DFT results

WTiO4 in Pnc2, -2.4% uniaxial strain along [100] | DFT (PBEsol) | longest O–neighbour distance in the first coordination sphere: 2.071 angstrom | mean lateral strain ε_lat: 0.737 %
TaW2O8 in Amm2, -0.8% uniaxial strain along [010] | DFT (PBEsol) | longest O–neighbour distance in the first coordination sphere: 2.089 angstrom | mean lateral strain ε_lat: 0.161 %
Ba2SrTi3O9 in Cmmm, -1.6% axial strain in the [100] direction | r2SCAN meta-GGA | longest O–neighbour distance in the first coordination sphere: 1.994 angstrom | mean lateral strain ε_lat: 0.376 %
ordered Ge0.25Si0.75O2 in C2/m, biaxial ε∥ = +1%, (100) plane | DFT (PBEsol) | longest O–neighbour distance in the first coordination sphere: 1.901 angstrom | out-of-plane strain ε⊥ for the (100) orientation: -0.942 %